DFT results

With GGA-PBEsol, we obtain for Br₃In₂K (Immm, No. 71) an ω_max(Γ) of the simulation cell of 124.0 cm^-1.
With PET-OMat-S (machine-learned potential), we obtain for BaCa₃Cl₄Si₂Sr₂ (C2, No. 5) an ω_max(Γ) of the simulation cell of 271.5 cm^-1 and a Ba₂SrSiCl₂–SrCa₂SiCl₂ mixing energy (Immm endmembers as reference) of 9.343 meV atom⁻¹.
With PET-OMat-S+D3(BJ) (machine-learned potential), we obtain for Hg₄SSeTe₂ (Cm, No. 8) an ω_max(Γ) of the simulation cell of 218.7 cm^-1 and a Hg₄SSe₃–Hg₄STe₃ mixing energy (Cm endmembers as reference) of 2.269 meV atom⁻¹.
Calculations on HfSe₆Zr₂ (P3̄1m, No. 162) with r2SCAN+rVV10 yield an ω_max(Γ) of the simulation cell of 242.9 cm^-1.
With rVV10, we obtain for Sc2O2IBr (C2/m) an ω_max(Γ) of the simulation cell of 568.7 cm^-1.
Calculations on As₃Ba₂In₂PSr (Cm, No. 8) with HSE yield an ω_max(Γ) of the simulation cell of 250.4 cm^-1 and a Ba₂SrIn₂As₄–Ba₂SrIn₂P₄ mixing energy (C2/m endmembers as reference) of 5.991 meV atom⁻¹.
Calculations on Cd₂MgTe₃ (Pm, No. 6) with GGA-PBEsol yield an ω_max(Γ) of the simulation cell of 256.5 cm^-1 and a MgTe–CdTe mixing energy (R3m endmembers as reference) of 2.052 meV atom⁻¹.
Calculations on NbNiGe (P4/nmm) with HSE yield an ω_max(Γ) of the simulation cell of 306.8 cm^-1.
Calculations on ordered SnS₀.₇₅Se₀.₂₅ (C2/m, No. 12) with GGA-PBEsol yield an ω_max(Γ) of the simulation cell of 205.2 cm^-1.
With GGA-PBEsol, we obtain for CaC2N2Se2 (C2/c) an ω_max(Γ) of the simulation cell of 2021 cm^-1.
Calculations on ordered W₂Al₀.₅Ga₀.₅ (Cmmm, No. 65) with PET-MAD-S 1.6 (machine-learned potential) yield an ω_max(Γ) of the simulation cell of 332.0 cm^-1 and a W₂Al–W₂Ga mixing energy (I4/mmm endmembers as reference) of 1.341 meV atom⁻¹.
Calculations on AgCdIn₂Sr₂ (Cm, No. 8) with SevenNet-0 (machine-learned potential) yield an ω_max(Γ) of the simulation cell of 109.0 cm^-1 and a SrAgIn–SrCdIn mixing energy (Imm2 endmembers as reference) of -6.567 meV atom⁻¹.
With r²SCAN, we obtain for ordered HgSe₀.₇₅S₀.₂₅ (Amm2, No. 38) an ω_max(Γ) of the simulation cell of 233.6 cm^-1 and a HgS–HgSe mixing energy (P42/mnm endmembers as reference) of 4.052 meV atom⁻¹.
With r²SCAN, we obtain for normal spinel magnesium orthostannate an ω_max(Γ) of the simulation cell of 728.2 cm^-1.
Calculations on BaCaH₂N₂ (I4₁md, No. 109) with GGA-PBEsol yield an ω_max(Γ) of the simulation cell of 3257 cm^-1.
Calculations on PtCo3Ge2 (P4mm) with MACE-MPA-0 (machine-learned potential) yield an ω_max(Γ) of the simulation cell of 306.0 cm^-1.
Calculations on In₂SSeTe (Cc, No. 9) with r²SCAN yield an ω_max(Γ) of the simulation cell of 337.1 cm^-1 and an In₂STe₂–In₂SSe₂ mixing energy (Imm2 endmembers as reference) of 3.859 meV atom⁻¹.
With HSE, we obtain for BGaTi₃ (Pm3̄m, No. 221) an ω_max(Γ) of the simulation cell of 747.9 cm^-1.
With r²SCAN, we obtain for Ag₃AuInLa (R3m, No. 160) an ω_max(Γ) of the simulation cell of 209.9 cm^-1.
With GGA-PBEsol, we obtain for AlGaO2 (Cc) an ω_max(Γ) of the simulation cell of 741.6 cm^-1 and a GaO–AlO mixing energy (Imm2 endmembers as reference) of -48.31 meV atom⁻¹.
Calculations on AgCCsSi (Ama2, No. 40) with MACE-MPA-0 (machine-learned potential) yield an ω_max(Γ) of the simulation cell of 1098 cm^-1.
With r²SCAN, we obtain for Cs₂SSe₃SrZn₂ (Cm, No. 8) an ω_max(Γ) of the simulation cell of 250.9 cm^-1 and a Cs₂SrZn₂Se₄–Cs₂SrZn₂S₄ mixing energy (C2/m endmembers as reference) of 8.821 meV atom⁻¹.
Calculations on GaLaTe₂ (Pmc2₁, No. 26) with HSE yield an ω_max(Γ) of the simulation cell of 189.0 cm^-1.
Calculations on AgN₂Te (P1̄, No. 2) with r2SCAN+D3(BJ) yield an ω_max(Γ) of the simulation cell of 2400 cm^-1.